Computed values

We ran r2SCAN meta-GGA on Ti2SiGe3 (Cm) and found that its average nearest-neighbor distance at the 10-coordinate Ti site is 2.762 Å.
When Mo2NbRh (Ama2, #40) is calculated with GGA-PBEsol, the cell volume per atom is 16 Å³ per atom.
When LaSc3 (Cmmm, #65) is calculated with MACE-MPA-0 (machine-learned potential), the frequency of the lowest Γ-point optical mode (negative values denote imaginary frequencies) is 69.95 cm-1.
We ran r2SCAN+SOC on AlGa3P2Sb2 (R3m, #160) and found that its ΔEf is -0.3 eV/atom.
We ran MACE-MPA-0 (machine-learned potential) on O4PtSrZn (P2/m, #10) and found that its ΔEf is -1.6 eV/atom.
Measurements on ZnSiO3 (orthorhombic, Pbca) find a formation enthalpy of -1232 kJ/mol, or -2.554 eV/atom. We ran optB88-vdW on ZnSiO3 (P-1) and found that its ΔEf is -2.3 eV/atom.
We ran SevenNet-l3i5 (machine-learned potential) on AlO6Sc3 (P-3m1, #164) (remark: without LO-TO splitting) and found that its highest optical phonon frequency at Γ is 661 cm-1.
We ran PET-OMat-S (machine-learned potential) on Au4Ta (I4/m, #87) and found that its bulk elastic modulus is 159 GPa.
We ran DFT-LDA on AlP2Y (P3m1, #156) and found that its hole effective mass (harmonic mean over directions) is 1.218 m0.
We ran GGA-PBEsol on Ba2Li2S2Se3Zr (C2/m, #12) and found that its electron band mass is 0.49 m0.
When MoGaOI4 (C2) is calculated with LC-ωPBE, the total magnetic moment per atom is 0.1 μB per atom.
When BiBr6Li2Na (R-3, #148) is calculated with r2SCAN meta-GGA, the cell volume per atom is 29 Å³ per atom.
When AgAuBr4 (C2/c, #15) is calculated with r2SCAN+D3(BJ)-ATM+SOC, the ΔEf is -0.5 eV/atom.
When RbMgTlF4 (I4mm) is calculated with PBE0+SOC, the calculated Eg is 5.8 eV.
We ran DFT-LDA on IrScSn (F-43m, #216) and found that its near-Fermi-level density of states (DOS, window half-width ≈ 0.2 eV) is 1.155 states/eV per atom, its Fermi velocity averaged over the Fermi surface is 3.164 10⁵ m/s, its Voigt–Reuss–Hill shear modulus is 38.57 GPa, its isotropic Young's modulus in the Voigt–Reuss–Hill (VRH) scheme is 105.8 GPa, its elastic stiffness c11 is 202.2 GPa and its elastic stiffness c12 is 104.8 GPa.
We ran r2SCAN meta-GGA on CN2NbZr2 (I4mm, #107) (lattice parameters set to HfZr2CN2 values) and found that its average nearest-neighbor distance is 2.261 Å and its average nearest-neighbor distance at the 6-coordinate Nb site is 2.296 Å.